DFT results

gaseous GeH2MeCl⁻ (doublet, anion of: chloro(methyl)germane) was studied in ωB97X-D3(BJ) (remark: the ion is at best metastable), where its minimum Hirshfeld Nα − Nβ for one terminal H on the central Ge equals 0.03, its highest Hirshfeld spin population of any monatomic H ligand on the central Ge atom equals 0.12, its Hirshfeld spin population on CH₃ equals 0.05 and its spin population (Hirshfeld) of the chlorine atom equals 0.19.